Computed values

Within r2SCAN meta-GGA, TaSi2 [C2/m] is found to have an electronic density of states near the Fermi level (within about 0.2 eV) of 0.527 states/eV per atom.
Within WC, L12 TiPt₃ (under uniaxial strain of -1% in the [110] direction) (remark: doubtful) is found to have an electronic density of states near the Fermi level (within about 0.2 eV) of 0.472 states/eV per atom and a mean Fermi velocity ⟨v_F⟩ of 2.388 10⁵ m/s.
rhombohedral Mn₃Pt₂Fe₃ [#166] (at 4.5 GPa) was studied in MS0 (remark: not the ground state; doubtful: the cells may be in different spin or electronic states, so their differences needn't come from the stated change), where its electronic density of states near the Fermi level (within about 0.2 eV) equals 0.515 states/eV per atom, its spin polarization around the Fermi energy equals 2.96 % and its largest single-site spin moment (m_max) equals 3.524 Bohr magnetons.
Within LDA (VWN), hexagonal LaIrZn [#189] is found to have an electronic density of states near the Fermi level (within about 0.2 eV) of 0.480 states/eV per atom.
tetragonal ZrCo₂P₂ [#139] was studied in HSE06 hybrid DFT, where its electronic density of states near the Fermi level (within about 0.2 eV) equals 0.220 states/eV per atom, its spin polarization around the Fermi energy equals -19.05 % and its largest single-site spin moment (m_max) equals 0.847 Bohr magnetons.
Within r2SCAN+rVV10, monoclinic Mo₂GeSe₆ [#12] (constrained to the Mo₂PtSe₆ lattice) is found to have an electronic density of states near the Fermi level (within about 0.2 eV) of 0.259 states/eV per atom.
tetragonal TaCrIr₆ [#123] was studied in DFT-LDA, where its electronic density of states near the Fermi level (within about 0.2 eV) equals 0.645 states/eV per atom, its spin polarization around the Fermi energy equals 39.72 %, its G_VRH equals 234.3 GPa, its VRH-averaged elastic modulus E equals 580.1 GPa, its elastic modulus C11 equals 710.0 GPa and its elastic modulus C12 equals 148.4 GPa.
Within BLYP, trigonal SrMgAg₂In₂ [#164] (+0.5% biaxial strain parallel to (0001)) is found to have an electronic density of states near the Fermi level (within about 0.2 eV) of 0.431 states/eV per atom.
rhombohedral ScZrP₂ [#166] (under uniaxial strain of +1.2% in the [0001] direction) was studied in optB88-vdW, where its electronic density of states near the Fermi level (within about 0.2 eV) equals 0.406 states/eV per atom and its mean Fermi velocity ⟨v_F⟩ equals 5.896 10⁵ m/s.
Within MS1, Pt5CuP [P4/mmm] (on the lattice of Pt5AgP) is found to have an electronic density of states near the Fermi level (within about 0.2 eV) of 0.795 states/eV per atom.
hexagonal molybdenum monophosphide [#194] (+2% biaxial strain parallel to (0001)) was studied in TPSS, where its electronic density of states near the Fermi level (within about 0.2 eV) equals 0.429 states/eV per atom and its mean Fermi velocity ⟨v_F⟩ equals 5.779 10⁵ m/s.
triclinic Ti₂Co₃NiSiGe₃ [#1] (under uniaxial strain of +1% in the [100] direction) was studied in DFT (PBEsol), where its electronic density of states near the Fermi level (within about 0.2 eV) equals 0.770 states/eV per atom, its total energy per atom referenced to zero strain equals 0.920 meV/atom and its uniaxial tensile stress (negative in compression) equals 2.084 GPa.